First-principles data

| compound | case | theory | shortest Sb-Sb distance in the cluster [Å] | minimum distance to surface Ru atoms [Å] | overall charge state of the cluster from Bader charge analysis [e] | total Hirshfeld spin moment of the cluster [Bohr magnetons] | cluster–support adhesion energy, E_adh (gas-phase cluster fixed in the adsorbed geometry as reference, positive for binding) [eV] |
|---|---|---|---|---|---|---|---|
| a 6-atom Sb cluster on bare RuAl(110) | lowest heaped or upright form | DFT (PBEsol) | 2.89 | 2.60 | 0.07 | 0.0 | 13.40 |